dissociative electron ionisation of an isolated TaF2 molecule into TaF⁺, atomic fluorine and 2 outgoing electrons / r²SCAN-D4//ωB97X-D3(BJ) (remark: not checked against measurements; a ground state's spin is unsure) / thermochemical threshold energy at 0 K: 14.29 eV
amorphous phase of In-Ga-Zn-O with 1:3:6 cation stoichiometry, Zn atom (neighbours O at 1.93, 1.98 and 2.03 Å; H at 1.73 Å; nearest metal Zn at 3.04 Å; 1.73 Å from the defect) at an O vacancy holding one H (charge 0; as H on metal; the missing O was bonded to 1 Ga and 3 Zn; nearest metals Ga at 1.8 Å, Zn at 1.9 Å, Zn at 2.4 Å, Zn at 2.7 Å and Ga at 2.9 Å) / r2SCAN (remark: a learned potential made the glass; it may ionize in a larger cell; this form is never the stable one in HSE06) / net s spin on the atom (in its PAW sphere): 0.019 electrons / net p spin on the atom (in its PAW sphere): 0.019 electrons / net d spin on the atom (in its PAW sphere): 0.005 electrons
interstitial O in amorphous Ga-Zn-O with an Ga/Zn atomic ratio of 5/1, at a site where it rests at charge 0 as a peroxide ion, with O bonded to Ga at 1.82 Å, and O bonded to Zn at 1.92 Å, Ga at 1.92 Å, Fermi level at the conduction band minimum, against ½O2 / HSE06 (remark: a learned potential made the glass; not checked against measurements, and a related check on crystals missed; a single hole may be bound too weakly; one site in one model) / formation energy (charge -1): -0.19 eV
ordered Hf0.5Zr0.5O2 (Pc), Au substitutional on Hf, chemically ordered alloy, most stable configuration at every charge state / DD-r²SCAN (remark: not checked against measurements) / relaxation volume (charge +1, Fermi level at the valence band top): 2.6 Å³ / relaxation volume (charge +1, Fermi level at the conduction band bottom): 4.8 Å³ / slope of the formation energy with tensile biaxial strain in the (001) plane (charge +1, Fermi level at the valence band top): -57 meV/% / slope of the formation energy with tensile strain under uniaxial stress along [100] (charge +1, Fermi level at the valence band top): -80 meV/%